Computed values

transition-state theory on optB88-vdW//r2SCAN+rVV10 run on unpassivated a-HfO2 slab without adsorbates, reaction Hf(NMe2)4 → Hf(NMe2)3* + NMe2* (Hf(NMe2)4 = tetrakis(dimethylamido)hafnium) at a full inhibitor layer of aniline (bound by aniline → C6H6N* + H*; 1.7 per nm²), less one molecule per cell,, surface cell area 1.19 nm², p = 10 Pa (remark: not checked against measurements; from a constrained structure, not a true saddle; one patch of a glass that a learned potential made; the constraint may raise the top; the reference layer relaxed to a lower form; with estimated vibrations) finished: Arrhenius E_a of the reaction from the adsorbed state at 250 °C = 0.91 eV, log10 k_fwd (k_fwd in s⁻¹, adsorbed reactant) at 250 °C = 4.4, log10 of the reaction probability per impingement at T = 250 °C = 0.0
transition-state theory on ωB97M-V//r2SCAN+rVV10 run on a-SiO2 (4.1 OH/nm²), reaction O-H* + MoO2Cl2 → O-MoO2Cl* + HCl at a full inhibitor layer of octylphosphonic acid (bound by OctPO3H2 + OH* → PC8H18O3* + H2O; 4.1 per nm²), less one molecule per cell,, surface cell area 1.45 nm², p = 10 Pa (remark: not checked against measurements; from a constrained structure, not a true saddle; one patch of a glass that a learned potential made; the reference layer relaxed to a lower form; the slab has a lower form; the top may be a constrained point on the way into the layer; with estimated vibrations) finished: Arrhenius E_a of the reaction from the adsorbed state at 400 °C = 0.19 eV, log10 k_fwd (k_fwd in s⁻¹, adsorbed reactant) at 400 °C = 10.7, log10(k_rev/s⁻¹) at 400 °C = 9.9, log10 of the reaction probability per impingement at T = 400 °C = -3.5
transition-state theory on rev-vdW-DF2//r2SCAN+rVV10 run on bare (111) face of copper, reaction C3H7O* + H2O → iPrOH + OH* at a full inhibitor layer of isopropanol (bound by iPrOH → C3H7O* + ½ H2; 3.4 per nm²), surface cell area 1.48 nm², p = 10 Pa (remark: r2SCAN+rVV10 missed its lab check on layers' densities and losses) finished: Arrhenius E_a of the reaction from the adsorbed state at 250 °C = 0.05 eV, log10 k_fwd (k_fwd in s⁻¹, adsorbed reactant) at 250 °C = 10.6, log10(k_rev/s⁻¹) at 250 °C = 12.4, Arrhenius activation energy of the gaseous product's desorption step, 250 °C = 0.65 eV, log10(k_des/s⁻¹) of the gaseous product at 250 °C = 11.3, log10 of the reaction probability per impingement at T = 250 °C = -2.8
transition-state theory on optB88-vdW//r2SCAN+rVV10 run on bare TiN(100), reaction SiH3(NSi2H6) → SiH2(NSi2H6)* + H* at a full inhibitor layer of butanethiol (bound by BuSH → C4H9S* + ½ H2; 5.6 per nm²), less one molecule per cell,, 1.78 nm² cell, gas at 10 Pa (remark: not checked against measurements; its electronic state is in doubt; the reference layer relaxed to a lower form; with estimated vibrations) finished: Arrhenius E_a of the reaction from the adsorbed state at 250 °C = 1.57 eV, log10 k_fwd (k_fwd in s⁻¹, adsorbed reactant) at 250 °C = -6.7
transition-state theory on optB88-vdW//r2SCAN+rVV10 run on bare (110) face of tungsten, reaction MoCl5 → MoCl4* + Cl* at a full inhibitor layer of octylphosphonic acid (bound by OctPO3H2 → PC8H18O3* + ½ H2; 5.4 per nm²), less one molecule per cell,, surface cell area 1.48 nm², p = 10 Pa (remark: not checked against measurements; an inhibitor lifts off the surface, over an unknown barrier; from a constrained structure, not a true saddle; includes a rearrangement of the surface; other bonds change too; the adsorbed precursor is ionized, so this holds only at about one per cell; the inhibitors move aside, over an unknown barrier; the reference layer relaxed to a lower form; the top may be a constrained point on the way into the layer; the top may be too high; with estimated vibrations) finished: Arrhenius E_a of the reaction from the adsorbed state at 400 °C = 1.49 eV, log10 k_fwd (k_fwd in s⁻¹, adsorbed reactant) at 400 °C = 0.6
transition-state theory on r2SCAN+rVV10 run on bare (0001) face of ruthenium, reaction Co(iPr-amd)2 → C16H33CoN4* + H* (by C-H scission; Co(iPr-amd)2 = bis(N,N'-diisopropylacetamidinato)cobalt), surface cell area 1.57 nm², p = 10 Pa (remark: this method missed its lab check on sticking probabilities; the adsorbed molecule has a nearly broken bond) finished: Arrhenius E_a of the reaction from the adsorbed state at 250 °C = 0.33 eV, log10 of the prefactor of the reaction from the adsorbed state in s⁻¹ at 250 °C = 13.0, log10 k_fwd (k_fwd in s⁻¹, adsorbed reactant) at 250 °C = 9.9